DFT results

Formula  Space group  System  Theory  Surface energy γ [J/m²]
eulytine-type Bi4Ge3O12(110) surface  -  -  r2SCAN  0.8
rhombohedral In3 S1(10-14) surface  R-3m, No. 166  -  r2SCAN+rVV10  0.4
monoclinic Ag1 Cd1 Ga1 Te3(101) surface  Cc, No. 9  -  r2SCAN+rVV10  0.4
Sr2YSbO6  P21/c  (11-1) surface  r2SCAN  1.2
Al2SnCl8  C2/c  (20-1) surface  r2SCAN+rVV10  0.2
K2SnTe2  Cmc21  (010) surface  r2SCAN+rVV10  0.2
monoclinic Ag1 In1 Mg2 Se4(111) surface  Cm, No. 8  -  r2SCAN+rVV10  0.6
tetragonal Ag1 In1 S4 Zn2(101) surface  I-4, No. 82  -  r2SCAN+rVV10  0.8
kusachiite (Bi2CuO4)  -  (102) surface plane  r2SCAN+rVV10  0.8
orthorhombic Cl1 Cs3 S1(001) surface  Pnma, No. 62  -  r2SCAN  0.1
orthorhombic Fe3 Zn10(001) surface  Fmm2, No. 42  -  r2SCAN  1.5
Ba6Bi3O  Cmc21  (110) surface  r2SCAN+rVV10  0.5
hexagonal C3 Ga1 Zr4(0001) surface  P63/mmc, No. 194  -  r2SCAN  2.1
tetragonal Ag8 Nd1 Zn4(110) surface  I4/mmm, No. 139  -  r2SCAN  1.0
hexagonal Ga1 Pt1 Th1(10-10) surface  P-62m, No. 189  -  r2SCAN  1.5
tetragonal Cu1 Sb3 Ti2(110) surface  P-4m2, No. 115  -  PBEsol  1.1
tetragonal Si4 Y2 Zr3(201) surface  P41212, No. 92  -  r2SCAN  1.8
rhombohedral Mo13 Nb3(01-12) surface  R-3m, No. 166  -  r2SCAN  2.9
orthorhombic Hf1 O4 Sc3(010) surface  Cmmm, No. 65  -  r2SCAN  1.0
cubic B6 Na1(211) surface  Pm-3m, No. 221  -  PBEsol  1.7
rhombohedral Al1 Fe3 Sc2(01-12) surface  R-3m, No. 166  -  r2SCAN  1.9
hexagonal Cd1 Pb1 Y1(10-10) surface  P-62m, No. 189  -  r2SCAN  0.6
AlB2-type TaB2(11-22) surface  P6/mmm, No. 191  -  r2SCAN  1.7
monoclinic Cu1 Ho5 S4(31-2) surface  C2/m, No. 12  -  r2SCAN  0.8